DFT results

compound; system; functional; remark; result
free-standing (01-11) film of 2 cation layers cut from hexagonal (P-3m1) La2O3; orientation given in the axes of a 3.9 × 3.9 × 6.1 Å cell, both faces clean; one-shot HSE06 on r2SCAN+rVV10 orbitals and geometries; "this method missed its lab check; the k-mesh can miss a band edge"; E_vac − E_VBM(bulk) averaged over both surfaces 5.93 eV
a free-standing (010) film of 6 cation layers cut from monoclinic (P21/c) ZrO2; with 2 H2O taken up on each face per 27 Å² cell; one-shot HSE06 on r2SCAN+rVV10 orbitals and geometries; "this method missed its lab check; sensitive to the arrangement of H; the k-mesh can miss a band edge"; "ionization energy (IE) from the bulk VBM to the higher of the two faces' vacuum levels 6.79 eV; E_vac − E_VBM(bulk) on the side with the lower vacuum level 6.25 eV"
unsupported (110) nanosheet comprising 12 cationic layers of m-Hf0.5Zr0.5O2 (P21/c); Hf planes alternating with Zr planes, no capping or adsorbates; r2SCAN+rVV10; "not checked against measurements; the k-mesh can miss a band edge"; "ionisation energy I measured to the upper of the slab's two vacuum levels 5.97 eV; ionisation potential referenced to the lower of the two faces' vacuum levels 5.86 eV; depth of the conduction band minimum below the higher of the two surface vacuum levels 1.91 eV; EA (lower-vacuum-level face) 1.80 eV; theoretical band gap (counting any surface states) 4.06 eV"
antipolar Pbca HfO2 (100) slab in vacuum (6 cation layers); hkl in the 10.0 × 5.2 × 5.0 Å cell setting, 2×1 surface supercell, pristine surfaces; one-shot HSE06 on r2SCAN+rVV10 orbitals and geometries; "not checked against measurements; the k-mesh can miss a band edge"; "ionisation energy I (mean of top and bottom faces) 8.88 eV; average electron affinity (EA) of the top and bottom surfaces 3.31 eV; theoretical band gap (counting any surface states) 5.57 eV"
freestanding (101)-oriented rutile TiO2 (P42/mnm) film 6 cation layers thick; 2×1 surface unit cell, area 50 Å², H2O adsorbed on both sides, 5 on each; one-shot HSE06 on r2SCAN+rVV10 orbitals and geometries; "this method missed its lab check; some molecules are loosely bound and turn easily; sensitive to the arrangement of H; the k-mesh can miss a band edge"; "ionization energy (IE) from the bulk VBM to the higher of the two faces' vacuum levels 6.82 eV; E_vac − E_VBM(bulk) on the side with the lower vacuum level 6.55 eV"